Computed values

P42/mnm TaO2(100) on Pca21 ZrO2(210) was studied in r²SCAN+rVV10 (remark: this method failed a lab check: work of separation), where its work of separation equals 1.87 J/m².
Within r²SCAN+rVV10, InNbO4(010) deposited on Bi2Se3(0001) is found to have a work of separation of 0.350 J/m², a shortest distance across of 2.99 Å and an interface dipole of 0.247 eV.
Within r²SCAN+rVV10, Ni3S2(10-11) deposited on LaBi(100) is found to have a work of separation of 1.21 J/m², a shortest distance across of 2.68 Å and a contact potential of 0.861 eV.
Within r²SCAN+rVV10, CaO(100) deposited on SnSe(010) [Cmcm] is found to have a work of separation of 0.474 J/m², a shortest distance across of 2.18 Å and an interface dipole of -1.30 eV.
ZnO(11-20) deposited on AlGaAs2(112) [zincblende (110)] was studied in r²SCAN+rVV10, where its work of separation equals 1.16 J/m², its shortest distance across equals 1.81 Å and its interface dipole equals 0.288 eV.
R-3m Sb2Te3(0001) on I-42m Zr3GeO8(001) was studied in r²SCAN+rVV10, where its work of separation equals 0.340 J/m², its shortest distance across equals 3.25 Å and its interface dipole equals -0.191 eV.
Fm-3m Au(111) on Fm-3m Rb2TeCl6(111), fit 2 was studied in r²SCAN+rVV10 (remark: this method failed a lab check: work of separation), where its work of separation equals 0.386 J/m².
InSe(0001) [P6_3/mmc] deposited on BaAgP(0001) was studied in r²SCAN+rVV10, where its work of separation equals 0.479 J/m², its shortest distance across equals 3.21 Å and its interface dipole equals 2.45 eV.
Within r²SCAN+rVV10, I4/mcm Ta2Ni(110) on P21/c As2Se3(010) (remark: this method failed a lab check: work of separation) is found to have a work of separation of 3.37 J/m².
P63/mmc Mg(0001) on P6/mmm LaCu2(0001) was studied in r²SCAN+rVV10, where its work of separation equals 1.99 J/m², its shortest distance across equals 2.47 Å and its contact potential equals -0.475 eV.
Within r²SCAN+rVV10, Mg(0001) deposited on CdCl2(0001) (remark: this method failed a lab check: work of separation) is found to have a work of separation of 0.167 J/m².
Ag2BaS2(10-11) deposited on monoclinic HfO2(10-1) was studied in r²SCAN+rVV10, where its work of separation equals 0.874 J/m², its shortest distance across equals 2.46 Å and its interface dipole equals -0.776 eV.